First-principles data

formula, symmetry, theory, result
YAgAu2 intermetallic, Pmmn, DFT-r2SCAN, imaginary part of the interband dielectric function at 0.5 eV 75; imaginary part of the interband dielectric function at 0.75 eV 47; imaginary part of the interband dielectric function at 1 eV 40; imaginary part of the interband dielectric function at 1.25 eV 33; imaginary part of the interband dielectric function at 1.5 eV 22; imaginary part of the interband dielectric function at 2 eV 11
Cs3Tl3CdBr8 (cesium thallium cadmium bromide), R-3m, r2SCAN+rVV10, ΔEf -1.36 eV per atom